First-principles data

formula & symmetry & system & method & remark & result \\
\hline
molybdenum disilicide & - & [001] step on the (110) surface, C11b, no reconstruction, single-height step & DFT-PBEsol & not checked against measurements; fitted to a few narrow terraces & step-step repulsion strength A (energy per length A/w² at step spacing w) 656 meV Å \\
reaction SiH2I2* → SiH2I* + I* on Si-terminated PtSi(011) (axes b < a < c) precovered with 3.8 CH3 per nm² & - & in-plane cell area 1.58 nm² & rev-vdW-DF2 & - & d(Si–I) at the transition state for the bond being cleaved 2.67 angstrom; ν‡ (magnitude of the imaginary frequency, fixed slab) 101 cm^-1; Q_ads^TS (Bader, net) -0.04 e; ZPE correction to the forward barrier -0.05 eV \\
Re & P63/mmc & Ca on Re's site & PBEsol on r2SCAN geometries & not checked against measurements; may not be converged with the cell's size & dissolution energy of Ca, referenced to bulk Ca 4.04 eV \\
amorphous Ga-Zn-O with Ga:Zn = 2:1 & - & O atom (bonded to 2 Ga and 1 Zn; 2.73 Å from the defect) at an O vacancy (charge +2; the missing O was bonded to 2 Ga and 1 Zn; nearest metals Ga at 2.3 Å, Ga at 2.5 Å, Ga at 2.6 Å, Zn at 3.1 Å and Ga at 3.4 Å) & DFT-r2SCAN & not checked against measurements; a learned potential made the glass; without the cell's charged background, about 0.2 eV higher per unit of positive charge; with the core hole its sign may differ & initial-state O 1s core-level binding energy shift relative to the O average in the defect-free film 0.40 eV; change in the atom's initial-state O 1s binding energy on introducing the defect 0.13 eV \\
wurtzite AlN & P63mc & Zn on Al's site next to Zn on Al's site, charge -1, spin 1/2, about Cs symmetry, nucleus: Zn with 4 N at 1.99 to 2.04 Å, part of the defect, 2.03 Å from the atom with the most spin & DD-PBE0 on HSE06 geometries & the isotropic part lacks core polarization & isotropic hyperfine coupling constant of ⁶⁷Zn -29.9 MHz; axial component (A∥ − A_iso)/2 of the ⁶⁷Zn hyperfine tensor 4.87 MHz \\
4H-silicon carbide & - & Ga-for-Si substitution complexed with a C vacancy defect (Ga_{Si}–Vac_{C}), 4H structure, net charge +1, at the C position with 4 Si atoms 1.89 Å away and the Si position with 4 C atoms 1.89 to 1.90 Å away & DFT-r2SCAN & the vacancy's electrons may be shared out unevenly & average partial charge from Bader analysis of 3 carbon atoms 3.9 Å away from the defect center -2.75 e \\
bare Ir(111) & - & band of the torsion of CH3 bonded to N (mixed with the skeletal bend at Ir bonded to 9 Ir and N; skeletal bend at N bonded to two C and two Ir; one mode per cell) at the reacting site after the step SiMe3* → SiMe2* + Me* (earlier: SiMe3(NMe2) dissociates at its bond to NMe2), 1.0 nm² cell & r2SCAN+rVV10 & the product may have lower forms & assigned motion's contribution to the vibrational band 26 % \\
gas-phase dissociation TaO(OH)(OtBu)2⁺ → TaO(OtBu)2 + OH⁺ & - & - & ωB97M-V//ωB97X-D3(BJ) & not checked against measurements & energy of dissociation at 0 K 9.28 eV \\
Si3H8* → SiH3SiH2SiH2* + H* on Nb-precovered, Si-terminated NbSi2(10-12) (16.9 Nb/nm²) & - & in-plane cell area 1.53 nm² & r2SCAN+rVV10//rev-vdW-DF2 & the same calculation in rev-vdW-DF2 missed its lab check on clean surfaces' barriers; the surface itself rearranges; the layer rearranges into a lower form than its reference; an adsorbed state may be short-lived; the layer is metastable; no saddle, as the path falls straight to the products; a reactant or product has no intact minimum; further bonds break past the saddle & peak energy of the proposed pathway relative to the adsorbed products at infinite separation 2.77 eV \\
breaking of the Si-O bond in a cluster model of SiO2, Si(OH)3-OSiH3, on reaction with H3PO4 in the aqueous phase & - & 6 additional explicit H₂O, etchant at 1 mol L⁻¹, associative reaction path & PBE0-D3(BJ)/SMD//B3LYP-D4 & this method missed its lab check; in ωB97M-V/SMD it lies below a neighboring minimum, so is no barrier from that side & ΔG of TS2 vs. separated reactants (H transfer, 25 °C) 59.4 kJ mol⁻¹ \\
amorphous In-Zn-O with In:Zn = 2:1 & - & In atom (neighbours O at 2.10, 2.12, 2.15, 2.29 and 2.58 Å; H at 1.99 Å; nearest metal In at 3.25 Å; 1.99 Å from the defect) at interstitial H (charge -1; as H on metal; nearest metals In at 2.0 Å, In at 2.1 Å, In at 2.8 Å, In at 3.0 Å and Zn at 3.0 Å) & LAK ΔSCF on r2SCAN geometries & not checked against measurements; a learned potential made the glass; usually not the lowest form at this charge; includes a lasting rearrangement of the glass; without the cell's charged background, about 0.2 eV higher per unit of positive charge & EB(In 3d) − ⟨EB(In 3d, defect-free film)⟩ -0.09 eV \\
Hf-doped GaN (P63mc, 6.25% of Ga sites substituted, 2.7×10²¹ cm⁻³) & - & periodic dopants in charge state q = 0, undoped lattice parameters from r2SCAN, w/o SOC & HSE06 on r2SCAN geometries & not checked against measurements & Ω_cell × rms electron–dopant matrix element Mkk′ for k and k′ 0.61 Å⁻¹ apart at 1.21 eV from the band edge 42 eV Å³ \\
α-cristobalite SiO2(101) terminated by 4.9 non-geminal single silanol groups per nm² & - & reaction O-Y(MeCp)2* + O3 → O-Y(MeCp)(MeCpO3)* (oxidant's insertion; following O-H* + Y(MeCp)3 → O-Y(MeCp)2* + MeCpH; the grafted Y is bonded to one O and one OH of the surface), A = 1.63 nm² per surface cell & transition-state theory on rev-vdW-DF2//r2SCAN+rVV10 & not checked against measurements; an electron probably moves on adsorption; its electronic state is in doubt; one determinant describes ozone poorly; the surface has already gained unpaired spins & common logarithm of the rate constant in s⁻¹ for the adsorbed reactant to cross the barrier at 100 °C 8.4; common logarithm of the rate constant in s⁻¹ for the adsorbed reactant to cross the barrier at 200 °C 9.0; common logarithm of the rate constant in s⁻¹ for the adsorbed reactant to cross the barrier at 300 °C 9.4; common logarithm of the rate constant in s⁻¹ for the adsorbed reactant to cross the barrier at 400 °C 9.7 \\
free-standing (111) slab of polar orthorhombic (Pca21) ZrO2 with 6 cation layers & - & P ∥ c, 1 × (OH⁻ at +P, H⁺ at −P), 2 La_Zr + 1 V_O per 46 Å² cell, dopants mid-film & PBEsol on r2SCAN+rVV10 geometries & not checked against measurements; the doped film is only metastable & La doping energy ΔE with uptake of La2O3 (hexagonal) and release of ZrO2 (monoclinic) 0.272 eV per La \\
reaction 6 W(s) + (CH3)2NNH2(g) → 2 W2N(s) + 2 WC(s) + 4 H2(g) & - & - & rev-vdW-DF2 & not checked against measurements & reaction energy without zero-point or thermal corrections -2.21 eV; Gibbs free energy change at 200 °C for gaseous reactants and products each at 1 bar -4.57 eV; Gibbs free energy change at 300 °C for gaseous reactants and products each at 1 bar -4.87 eV; Gibbs free energy change at 400 °C for gaseous reactants and products each at 1 bar -5.18 eV \\
amorphous SiOCN with 11 at.% H (Si40O40N18C10H14 model) & - & reaction Si-C + CH3OH → Si-OCH3 + H-C of one molecule with one Si-C bond, cleavage of one 1.91 Å bond chosen for a low-lying transition state, between an attacked Si bonded to 1 O and 3 C and a leaving C bonded to 4 Si at 106°, 107° and 122° to the cleaved bond & r2SCAN+rVV10 & not checked against measurements; the glass is a bond-switching model & energy of the unreacted molecule adjacent to the bond vs. the isolated molecule and guest-free glass -0.63 eV \\
(100) germanium with a 2×1 dimer reconstruction and every dimer atom singly I-terminated & - & etch step (*Ge)2(*GeI)GeI + HI(g) → (*Ge)(*GeI)GeI2 + *GeH (HI breaking the Ge-Ge back bond), simulation cell of 1.28 nm² & r2SCAN+rVV10 & its k-points omit Γ, so the gap may be too wide & energy of the highest occupied state of the initial slab, referenced to vacuum -5.54 eV; vacuum-aligned LUMO level of the starting slab -4.41 eV \\
wet hydrolysis step breaking the Si–C bond of SiF3–C2H5, a low-k film cluster model with or without prior plasma exposure & - & +3 explicit H2O, pure H2O, associative & ωB97M-V/SMD//B3LYP-D4 & this method missed its lab check & E_elec(RC) rel. to isolated reactants -20.0 kJ mol⁻¹; ΔE_elec of TS1 (Si-O formation) vs. separated reactants -10.1 kJ mol⁻¹; adduct-intermediate electronic energy measured from the reactants at infinite separation -19.6 kJ mol⁻¹; electronic energy of the second transition state (Si–C bond breaking with 2 hydrogen transfers) with respect to the isolated reactants 104.6 kJ mol⁻¹; electronic energy of the exit-channel complex relative to the separated-reactant asymptote -98.2 kJ mol⁻¹ \\
Hf at the Σ13 symmetric tilt grain boundary of bcc Mo with boundary plane (431) and tilt axis [-111] & - & 1 solute atom per 1.01 nm² & DFT-r2SCAN & not checked against measurements & free-surface segregation energy, ΔE_seg^FS, relative to substitutional solute in bulk Mo, for the lowest-energy site on either fracture surface (negative = segregation favored) -0.66 eV \\
amorphous In-Ga-Zn oxide (In:Ga:Zn = 2:1:1) & - & O atom (of a hydroxyl; neighbours In at 2.20 Å (which has 5 O), Zn at 2.27 Å (4 O), In at 2.49 Å (6 O); H at 0.977 Å; 0.98 Å from the defect) at interstitial H (charge +1; as a hydroxyl; nearest metals Zn at 2.6 Å, In at 2.6 Å, In at 2.6 Å, Zn at 3.0 Å and Ga at 3.0 Å) & LAK with a full core hole on r2SCAN geometries & such values missed their lab check; a learned potential made the glass & O K-edge NEXAFS onset shift referenced to the same atom without the defect 1.98 eV; shift in the center of gravity of the O K-edge absorption relative to the same atom without the defect 0.79 eV \\
amorphous In-Ga-O with In:Ga = 2:1 & - & Ga atom (bonded to 5 O; 2.91 Å from the defect) at an O vacancy holding one H (charge -1; as H on metal; the missing O was bonded to 2 In and 2 Ga; nearest metals In at 1.6 Å, In at 2.0 Å, Ga at 2.2 Å, Ga at 3.0 Å and Ga at 3.3 Å) & HSE06 on r2SCAN geometries & such values missed their lab check; a learned potential made the glass; it may ionize in a larger cell; metals trap two of the electrons, and in HSE06 such forms are almost never as stable as charge +1; includes a lasting rearrangement of the glass & ⁷¹Ga quadrupole coupling constant (C_Q) -20.5 MHz \\
silicon (001) (clean, 2x1 reconstruction) & - & band of the bend of SiH bonded to Ge and two Si (2 modes per cell) at the reacting site after the step Ge2H6(g) → Ge2H5* + H* (at the two atoms of one dimer (bare Si and bare Ge)), in-plane cell area of 2.4 nm² & DFT-PBEsol & not checked against measurements; the product may have lower forms; rough, from few k-points & infrared band strength per cell, summed over the two in-plane axes 570 km/mol \\
monoclinic hafnium dioxide & - & N-for-O substitution complexed with a Ta-for-Hf substitution (N_{O}–Ta_{Hf}), charge -1, spin 1/2, on the O site with 4 Hf at a mean 2.20 Å, about C1 symmetry, nucleus: Hf with 6 O at 2.06 to 2.26 Å and 1 N at 2.11 Å, 3.48 Å from the atom with the most spin & DFT-HSE06 & - & spin-up minus spin-down electron count in the atom's Voronoi cell 0.010 electrons; s-orbital spin population in the atom's PAW sphere 0.001 electrons; integrated d spin density inside the atomic PAW sphere 0.009 electrons \\
diffusion of the interstitial H along the (103)[010] symmetric tilt grain boundary in C11b WSi2 & - & - & DFT-PBEsol & not checked against measurements & migration energy along [010] 0.25 eV; migration energy along [-301] 0.79 eV; lowest activation energy for migration along the boundary minus that in the bulk -0.12 eV; migration barrier in the easiest direction minus the bulk's, plus the segregation energy -0.27 eV \\
gaseous C10H14GeN2 (SMILES CC(C)(C)[N]1[Ge][NH]c2ccccc21) & - & from the solid, SG P-1, 16 formula units in the primitive cell & rev-vdW-DF2 & - & dipole moment μ 0.97 D; d_avg(Ge–N) 1.888 angstrom \\
gas-phase dissociative ionization e⁻ + ZrCl(NMe2) → ZrCl + NMe2⁺ (rearranged) + 2 e⁻ & - & - & r2SCAN-D4//ωB97X-D3(BJ) & not checked against measurements; a ground state's spin is unsure & thermodynamic threshold (T = 0 K) 9.82 eV \\
gaseous Ru(OH)3 & - & name: trihydroxoruthenium & binary-encounter-Bethe (BEB) theory on G0W0 levels//ωB97X-D3(BJ) & not checked against measurements & Maxwellian EII rate coefficient at kT_e = 2 eV 4e-16 m³/s; Maxwellian EII rate coefficient at kT_e = 3 eV 2.9e-15 m³/s; Maxwellian EII rate coefficient at kT_e = 5 eV 1.7e-14 m³/s; Maxwellian EII rate coefficient at kT_e = 10 eV 8.5e-14 m³/s \\
hydroxylated bixbyite In2O3(111) with 3.4 bridging OH/nm² & - & reaction O-H* + InMe2(OiPr) → O-InMe(OiPr)* + CH4 (first ligand exchange), A = 1.78 nm² per surface cell & ωB97M-V//r2SCAN+rVV10 & r2SCAN+rVV10 missed its lab check on barriers & Ea (relative to the adsorbed state) 1.80 eV; apparent activation energy (TS relative to the separated reactants) -1.03 eV; reverse barrier height with respect to the products in their adsorbed state 1.54 eV \\
orthorhombic Pmc2₁ MgZnO2 with Ta at 1.3×10²¹ cm⁻³ on 6.25% of Zn sites & - & ordered alloy, periodic neutral dopants, undoped r2SCAN lattice, site symmetry m, no SOC & TASK on r2SCAN geometries & not checked against measurements; another form is close in energy, and other methods may prefer it; the band is ill-defined, so it's taken as rigid; dopant states pin the Fermi level, so the carrier count is an estimate & height of the Fermi level above the conduction band bottom 0.602 eV \\
the reaction Co(CH2CHCH2)(CO)3* → Co(CH2CHCH)(CO)3* + H* on Co/Si-terminated CoSi(100) precovered with 5.1 CH3 per nm² & - & 1.56 nm² cell & optB88-vdW//rev-vdW-DF2 & the same calculation in rev-vdW-DF2 missed its lab check on clean surfaces' barriers & forward barrier Ea,fwd, referenced to the adsorbed reactant 0.60 eV; saddle-point energy with respect to the gaseous reactant -0.79 eV; ΔΔE_TS (covered − clean, each vs. gas phase) 0.61 eV \\
the second intermediate in the aqueous cleavage of the Sc-O bond of ScCl2(H2O)-OSc(OH)2(H2O) (a cluster model of Sc2O3) by H2O2 (keeping its O-O bond) & - & 3 further explicit waters, etchant at 1 mol/L, a path on which the metal first binds the new group; at this point: with the bond whole and a new group other than water on the metal & B3LYP-D4/C-PCM & - & distance between the central Sc and the leaving O 2.121 angstrom \\
gas-phase abstraction process Al(CH3CH(CH3)O)(CH3)2 + Br → Al(CH3CH(CH2)O)(CH3)2 + HBr & - & - & ωB97X-D3(BJ) & - & Hirshfeld partial charge on the Al atom of the first product 0.60 e; Br-H distance (new bond, second product) 1.42 angstrom; Mayer's bond order for the new bromine-hydrogen bond in the second-listed product 0.99; Hirshfeld (stockholder) charge on the second product's Br atom -0.10 e \\